Computed values

With GGA-PBEsol, we obtain for CuHfIrSc [No. 216] a B0 of 160 GPa. With GGA-PBEsol, we obtain for Bi2Os [No. 58] a B0 of 113 GPa. Calculations on C5Si4Ti [No. 44] with GGA-PBEsol yield a B0 of 208 GPa. With rev-vdW-DF2, we obtain for Al2MgTe4 [No. 166] a B0 of 27 GPa. Calculations on CdCuLa2 [No. 38] with PET-OMat-S (machine-learned potential) yield a B0 of 42 GPa. With MACE-MPA-0 (machine-learned potential), we obtain for MgPb3S2Se2 [No. 166] a B0 of 50 GPa. Calculations on MnPbY [No. 194] with MACE-MPA-0 (machine-learned potential) yield a B0 of 64 GPa. Calculations on Ba2GaTaO6 [P4/mmm] with r²SCAN yield a B0 of 164 GPa. With HSE, we obtain for Au2GaMn [No. 225] a B0 of 110 GPa. Calculations on Ga5HfIr [No. 123] with GGA-PBEsol yield a B0 of 125 GPa. Calculations on CSi6Sn3 [No. 44] with GGA-PBEsol yield a B0 of 80 GPa. With N12, we obtain for HfNiSi [No. 129] a B0 of 188 GPa. Calculations on Si4TaTiW2 [No. 25] with PET-OMat-S (machine-learned potential) yield a B0 of 179 GPa. With HISS, we obtain for Ca2CuGaRh [No. 44] a B0 of 59 GPa. With CAM-B3LYP, we obtain for O9Sr3Ti2Zr [No. 164] a B0 of 186 GPa. With PET-MAD-S 1.6 (machine-learned potential), we obtain for Ti3Zn4Zr [No. 99] a B0 of 91 GPa.